DFT results

SiO2 (P6422) (+3% biaxial strain in the (0001) plane) was studied in MS2, where its CBM effective mass equals 0.51 m_0. Experiment gives SiO2 (amorphous) an electron mass of 0.5 m_e (film, tunnelling effective mass, thermally grown thin oxide, Fowler-Nordheim tunnelling).
2H-CuGaO2 (P63/mmc) (+1% biaxial strain in the (0001) plane) was studied in RPBE, where its CBM effective mass equals 0.46 m_0.
YGaAlN<sub>3</sub> (No. 44) was studied in DFT-PBE, where its CBM effective mass equals 0.18 m_0.
GaS (No. 166) ((0001) in-plane biaxial strain of +2.4%) was studied in PBE+D3(BJ), where its CBM effective mass equals 0.16 m_0.
CoRh<sub>2</sub>O<sub>4</sub> (No. 227) ((001) in-plane biaxial strain of -1%) was studied in DFT-r2SCAN, where its CBM effective mass equals 0.53 m_0.
Within DFT-r2SCAN, ordered Sn<sub>0.5</sub>Si<sub>0.5</sub>O<sub>2</sub> (No. 4) (uniaxial strain ε = +1.2% along [100]) is found to have a CBM effective mass of 0.54 m_0.
Within DFT-PBE, cubic Ba<sub>2</sub>BiSbO<sub>6</sub> (uniaxial strain ε = -2% along [111]) (remark: doubtful) is found to have a CBM effective mass of 0.31 m_0.
ordered Mg<sub>0.25</sub>Zn<sub>0.75</sub>Se<sub>0.5</sub>Te<sub>0.5</sub> (No. 156) ((0001) in-plane biaxial strain of +2.4%) was studied in DFT-PBEsol, where its CBM effective mass equals 0.14 m_0.
ordered Ge<sub>0.5</sub>Si<sub>0.5</sub>O<sub>2</sub> (No. 150) ((0001) in-plane biaxial strain of +1%) was studied in DFT-PBEsol, where its CBM effective mass equals 0.58 m_0.
Within optB88-vdW, Sn<sub>2</sub>LaNbO<sub>6</sub> (No. 225) is found to have a CBM effective mass of 0.27 m_0.
Within PBEsol+D3(BJ), SrMg<sub>2</sub>Sb<sub>2</sub> (No. 164) is found to have a CBM effective mass of 0.30 m_0.
Within DFT-PBE, LiHNb<sub>2</sub>O<sub>6</sub> (No. 146) (under an applied pressure of 6 GPa) (remark: doubtful) is found to have a CBM effective mass of 1.53 m_0.
Within WC, InGaAl2O6 (R3) (at 7.5 GPa) is found to have a CBM effective mass of 0.31 m_0.
Al<sub>3</sub>NO<sub>3</sub> (No. 166) was studied in DFT-PBEsol, where its CBM effective mass equals 0.36 m_0.
Within DFT (LDA), ordered Ge<sub>0.25</sub>Si<sub>0.75</sub> (No. 25) (under an applied pressure of 4 GPa) (remark: doubtful: the gap is so narrow that the bands may be inverted) is found to have a CBM effective mass of 0.32 m_0.
Within DFT-PBEsol, Ba<sub>2</sub>PbWO<sub>6</sub> (No. 87) (lattice parameters set to Ba<sub>2</sub>CaWO<sub>6</sub> values) is found to have a CBM effective mass of 0.61 m_0.